PBEsol, with the gap widened to HSE06's gives AgCuAl2Te4 [I-4] an electronic permittivity with the gap widened to HSE06's of 7.8 and a static permittivity with the gap widened to HSE06's of 9.5.
HSE06 gives Mn3Co2O8 [Pmn2_1, #31] a calculated least direct gap of 2.29 eV.
r²SCAN+DMFT at 600 K with a fixed double counting gives MAB phase Mn2AlB2 [Cmmm] a resistivity's change with a tenth of the assumed scattering rate of 55 %.
Boltzmann equation in r²SCAN gives HfBa2O4 [I4/mmm, #139] a share of the lattice thermal conductivity that is tunnelling between modes at 300 K by the Boltzmann equation in r2SCAN of 6.24 %, a ratio of the best direction's lattice thermal conductivity to the worst's at 300 K by the Boltzmann equation in r2SCAN of 1.45, a lattice thermal conductivity in its worst direction at 300 K by the Boltzmann equation in r2SCAN of 3.54 W/(m K), a mean width of the phonons, as a share of their frequency, at 300 K by the Boltzmann equation in r2SCAN of 3.19 % and a mean lattice thermal conductivity in r2SCAN at 300 K of 4.6 W/(m K).
HSE06 gives ScGaO3 [P63/mmc] a calculated band gap of 4.7 eV.
r²SCAN+DMFT at 600 K with a fixed double counting predicts that FeMn7 [Fm-3m, #225] has a resistivity's change with a tenth of the assumed scattering rate of 4 %, a paramagnet's power factor at 600 K by DMFT of 0.0 μW/(cm K²) and a paramagnet's electronic thermal conductivity at 600 K by DMFT of 12.8 W/(m K).
r²SCAN predicts that a (130) slab of Gd4NaS5 [I4/m, #87] has a surface energy of 0.6 J/m2.
perturbation theory (r²SCAN) predicts that Sn2MgO3 [Pnma, #62] has an electronic permittivity, as AMSET was given it of 6.4.
r²SCAN gives IrAg2O4 [C2/m, #12] a shear modulus of 39 GPa and a Young's modulus of 105 GPa.
r²SCAN+rVV10 predicts that Bi5InHg2 [Cm, #8] has a bulk modulus of 38 GPa.
anisotropic Eliashberg theory in r²SCAN predicts that NiNb2Si2 [C2/m, #12] (spin-orbit: if heavy) has a superconducting temperature by anisotropic Eliashberg theory in r2SCAN, with any correction for spin-orbit coupling of 0.0 K.
HSE06 with spin-orbit coupling where it matters, at 300 K predicts that cubic BAs [F-43m, #216] has a density-of-states mass of the holes in HSE06 of 0.55 mₑ.